First-principles data

V4Se3S (Pm) by PET-OMat-S (machine-learned potential) → formation energy -0.62 eV per atom
NaLiZnSe₂ (C2/m) by DFT (PBEsol) → computed smallest direct gap 1.729 eV
Nb₄CoIr₃ (Pm) by r2SCAN meta-GGA → formation energy -0.44 eV per atom
YCo₄Sn₂Ge₄ (I-42m) by PET-OMat-S (machine-learned potential) → bulk modulus 118 GPa
ZrTiPt₂Si₂ (R3m), neutral missing Si atom (10-fold site), periodic cell with 24 atoms by r2SCAN meta-GGA → mean outward shift of the defect site's first shell of neighbours 0.024 Å, largest shift of a host atom 0.195 Å
ZrNbSn2S8 (Pm) by r2SCAN+D3(BJ)+SOC → density of states within about 0.4 eV of the Fermi level 0.210 states/eV per atom
Hf₂Ta₂C₃ (R3m), neutral native Hf interstitial, 28-atom cell, chemical potentials of the pure elements by DFT (PBEsol) → formation energy 8.22 eV
CdZn₃S₃Se (P3m1), neutral Zn-on-Cd antisite (next to 4 S), periodic cell with 48 atoms by r2SCAN meta-GGA → mean outward shift of the defect site's first shell of neighbours -0.163 Å, largest shift of a host atom 0.195 Å
SnHgSe2 (R3m), sheet, 2 layers by MS2 (remark: doubtful) → work function 4.28 eV
PtAu₃ (110) (P4/mmm), thickness t = 6.1 Å by PET-OMat-S (machine-learned potential) → surface energy 1.13 J/m²
Ca₃Sb₂S₄Te₂ (C2/m), neutral H interstitial defect, periodic cell with 33 atoms by r2SCAN+D3(BJ) → largest shift of a host atom 0.608 Å
BaTeSe₂ (001) (C2/c), thickness t = 7.2 Å by HSE12 → computed band gap 1.48 eV
Zr₃Ti₂NbN₆ (P3m1), Sb incorporated on the Nb sublattice, sublattice concentration 1/4 by DFT (PBEsol) → density of states within about 0.4 eV of the Fermi level 0.370 states/eV per atom
CaPtAl, (100)-oriented film, ~7 Å thick, outermost Al replaced by Sn by HSE06 hybrid DFT → computed band gap 0.00 eV
stannite Cu₂CdGeTe₄, Ga incorporated on the Cd sublattice, sublattice concentration 1/5 by HSE06 hybrid DFT (remark: doubtful: it includes the strain energy of another functional's geometry) → substitution energy 0.70 eV
Li₂SiS₃ (Cmc2₁) by DFT (PBEsol) → hole mass (harmonic mean over directions) 1.179 m_e, shear modulus (Hill average) 16.19 GPa, Young's modulus (Hill average) 42.67 GPa, Poisson's ratio (Hill average) 0.318, longitudinal speed of sound in a polycrystal 5.520 km/s, transverse speed of sound in a polycrystal 2.854 km/s
Mo₈AlCdGe₂C₄ (Imm2) by DFT (PBEsol) → transverse speed of sound in a polycrystal 3.543 km/s, elastic Debye temperature 496.0 K
SrPt₂Ge (10-10) (P6₃/mmc), thickness t = 11.3 Å by v2-sregTM → density of states within about 0.2 eV of the Fermi level 0.480 states/eV per atom
ScZrRh₆ (P4/mmm), neutral missing Sc atom, 32-atom cell, chemical potentials of the pure elements by N12 (remark: doubtful: it includes the strain energy of another functional's geometry) → formation energy 4.89 eV
LaPdP (11-20) (P6₃/mmc), thickness t = 8.5 Å by r2SCAN meta-GGA → mean distance to the nearest neighbour 2.613 Å, distance between the film's outermost nuclei 6.408 Å, shortest distance between two atoms 2.411 Å
CuInGa4O8 (F-43m), neutral O vacancy (next to 1 Cu and 3 Ga), 28-atom cell, from the pure elements by r2SCAN meta-GGA → formation energy 4.40 eV
211 MAX phase Ta₂AlC by DFT (PBEsol) → density of states within about 0.4 eV of the Fermi level 0.309 states/eV per atom
Al4P2AsSb (P3m1) by MACE-MPA-0 (machine-learned potential) → formation energy -0.43 eV per atom
MgScIrPt (P4mm), Zn incorporated on the Mg sublattice, sublattice concentration 1/8 by r2SCAN meta-GGA → lattice constant a 3.227 Å, lattice constant c 6.132 Å, mean distance from the doped site to its 14 nearest neighbours 2.905 Å, change in volume per atom -0.580 %